- Al3Ga2As2Sb3 in R3m, pressurized to 1.5 GPa: HSE12s calculated lowest direct band-gap energy E_dir 1.171 eV
- GaZn2AgTe4 in I-42m: optPBE-vdW calculated lowest direct band-gap energy E_dir 0.483 eV
- Al2SrSi2O8 in P-3, fixed BaAl2Si2O8 cell: MS0 calculated lowest direct band-gap energy E_dir 5.416 eV
- AlInMgO4 in R3m, [0001] axis strained uniaxially by +1%: DFT (PBEsol) calculated lowest direct band-gap energy E_dir 2.780 eV
- Al2SrC2 in P-3m1: DFT (r2SCAN) calculated lowest direct band-gap energy E_dir 1.692 eV
- AgHg2GaSe2S2 in Cm: evGW0@r2SCAN calculated lowest direct band-gap energy E_dir 0.635 eV
- ZnMg3STe3 in R3m, fixed Cd3ZnSTe3 cell: DFT (PBEsol) calculated lowest direct band-gap energy E_dir 1.272 eV
- Ga4SiGe3O14 in R-3m, fixed In4SiGe3O14 cell: hybrid DFT (HSE06) calculated lowest direct band-gap energy E_dir 1.843 eV
- MgK2Te2 in Ibam, fixed K2CdTe2 cell: MGGAC calculated lowest direct band-gap energy E_dir 3.993 eV
- ordered GaAs0.8Sb0.2 in Imm2: hybrid DFT (HSE06) calculated lowest direct band-gap energy E_dir 0.955 eV
- HfAg2I6 in R-3, fixed Na2HfI6 cell: vdW-DF calculated lowest direct band-gap energy E_dir 1.591 eV
- Zn5OSe4 in I-4m2: M06-2X calculated lowest direct band-gap energy E_dir 4.860 eV